formula	space group	case	method	net moment change per monovacancy (ΔM_vac) [μB]
monoclinic LiVO3 (lithium metavanadate)	P2_1/c, monoclinic	neutral Vac_{O} center	r2SCAN+U	2